DFT results

| crystal | symmetry | case | theory | result |
|---|---|---|---|---|
| Hf5ZrN6 | C2/m | (100) facet, 4.8 Å thick layer | PBEsol | density of states within about 0.2 eV of the Fermi energy 0.661 states/eV per atom |
| AgAuPdSn | Pmn21 | (100) facet, 4.7 Å thick layer | PBEsol | density of states within about 0.2 eV of the Fermi energy 0.480 states/eV per atom |
| Ta2WN3 | - | (10-10) slab, ~9 Å thick, indexed on the ordered crystal's axes, outermost N replaced by As | PBE | density of states within about 0.2 eV of the Fermi energy 0.417 states/eV per atom |
| NiAgCu2 | I-4m2 | (100) surface, 7.4 Å film | r2SCAN | density of states within about 0.2 eV of the Fermi energy 0.551 states/eV per atom |
| Ga2Ta3 | P4/mbm | (100) facet, 3.4 Å thick layer | RPBE | density of states within about 0.2 eV of the Fermi energy 0.945 states/eV per atom |
| PtNiSi2 | Pmc21 | - | rVV10 | density of states within about 0.2 eV of the Fermi energy 0.248 states/eV per atom |
| FeNiAs4 | R-3m | - | RPBE | density of states within about 0.2 eV of the Fermi energy 0.573 states/eV per atom |
| CSi3 | R3m | - | PBE | density of states within about 0.2 eV of the Fermi energy 0.221 states/eV per atom; ⟨vF⟩ 7.973 10⁵ m/s |
| Hf2CH | R-3m | (11-20) facet, 4.9 Å thick layer | PBEsol | density of states within about 0.2 eV of the Fermi energy 0.537 states/eV per atom |
| Ti | P6/mmm | (11-20) surface, 4.6 Å film | LDA | density of states within about 0.2 eV of the Fermi energy 2.212 states/eV per atom |
| TiNbSi4 | Amm2 | (010) facet, 3.6 Å thick layer | PBE | density of states within about 0.2 eV of the Fermi energy 0.980 states/eV per atom |
| Heusler Ni2MnSn | Fm-3m | - | r2SCAN+rVV10 | density of states within about 0.2 eV of the Fermi energy 0.503 states/eV per atom; ⟨vF⟩ 5.739 10⁵ m/s; electron spin polarization in an energy window around EF -22.76 %; maximum site-projected spin moment 3.833 μ_B |